| Crystal | Space group | Case | Theory | Remark | Result |
|---|---|---|---|---|---|
| MgZnO2 (Pmc2₁) with 3.12% Si on the Zn site, 6.6×10²⁰ Si atoms/cm³ | - | ordered alloy host at its undoped r2SCAN lattice constants, with a periodic neutral impurity array | r²SCAN | the same calculation in HSE06 missed its lab check | optical effective mass change with SOC relative to the value without SOC (undoped host, rigid bands, equal electron count) 0.0 % |
| atomic N adsorbed on zinc-blende ZnS(110), with one H2S for each top Zn, a third of them split into SH and H | - | coverage of 0.82 nm⁻² | rev-vdW-DF2//r2SCAN+rVV10 | not checked against measurements; the surface is metastable, as it has a lower form; at best metastable, as a reacted form is lower in r2SCAN+rVV10 | adsorbate binding energy Eb (more negative = stronger binding) -2.45 eV; E_ads (vs. ½ N2) 2.71 eV |
| the aqueous reaction HF + GeF(OH)2(GeH3) → GeH4 + GeF2(OH)2 | - | undissociated molecules at 1 mol/L in pure water, no explicit solvent | LC-ωPBE-D3(BJ)/SMD//B3LYP-D4 | checked against only a few measurements; the continuum hydrates HF too weakly | ΔrG(25 °C) -13.7 kJ mol⁻¹ |
| ligand-exchange pathway from Rh(CH2CHCH2)(CO)2 + In(CH3)3 to Rh(CH3)(CO)2 + In(CH2CHCH2)(CH3)2 in the gas phase | - | - | transition-state theory with Eckart tunneling on ωB97M-V//ωB97X-D3(BJ) | not checked against measurements; in ωB97M-V at 300 °C it's limited by the products' separation, so only an upper bound | log₁₀ of the rate coefficient in cm³ molecule⁻¹ s⁻¹ at 100 °C in the high-pressure limit -30.3; log₁₀ of the rate coefficient in cm³ molecule⁻¹ s⁻¹ at 200 °C in the high-pressure limit -25.6; log₁₀ of the rate coefficient in cm³ molecule⁻¹ s⁻¹ at 300 °C in the high-pressure limit -22.6; log₁₀ of the rate coefficient in cm³ molecule⁻¹ s⁻¹ at 400 °C in the high-pressure limit -20.6 |
| wurtzite AlN | P63mc | Fe on Al's site, charge -1, spin 2, about Cs symmetry, nucleus: N with 3 Al at 1.84 Å and 1 Fe at 2.08 Å, 2.08 Å from the atom with the most spin | HSE06 | - | smallest-magnitude principal value of the ¹⁴N hyperfine tensor 1.59 MHz; ¹⁴N principal hyperfine coupling constant (middle by magnitude) 2.20 MHz; A(¹⁴N) principal value (largest in magnitude) 3.39 MHz; core-polarization contribution to the ¹⁴N isotropic hyperfine coupling constant -0.48 MHz |
| HCl* → Cl* + H* on RhAl(110) (Al/Rh-terminated) with 8.9 O/nm² preadsorbed | - | supercell area of 1.01 nm² | r2SCAN+rVV10//rev-vdW-DF2 | the same calculation in rev-vdW-DF2 missed its lab check on clean surfaces' barriers; the surface itself rearranges; the saddle has no imaginary mode on a rigid slab; may include a further rebuilding of the surface; the top lies below the separated reactants or products | reverse barrier referenced to the products adsorbed separately 1.51 eV |
| glassy Ga2O3 | - | Ga atom (bonded to 4 O; 2.29 Å from the defect) at interstitial H (charge +1; as a hydroxyl; nearest metals Ga at 2.3 Å, Ga at 2.4 Å, Ga at 2.4 Å, Ga at 2.5 Å and Ga at 2.9 Å) | r²SCAN | such values missed their lab check; a learned potential made the glass | gallium-71 quadrupolar coupling C_Q -12.5 MHz; asymmetry parameter of the nuclear quadrupole interaction 0.66 |
| amorphous gallium-zinc oxide (1:5 Ga:Zn) | - | Zn atom (bonded to 4 O; 3.49 Å from the defect) at interstitial H (charge -1; as H on metal; nearest metals Zn at 1.6 Å, Zn at 1.8 Å, Zn at 3.1 Å, Zn at 3.2 Å and Ga at 3.3 Å) | LAK on r2SCAN geometries | such values missed their lab check; a learned potential made the glass; usually not the lowest form at this charge | ⁶⁷Zn quadrupolar coupling constant C_Q -19.2 MHz |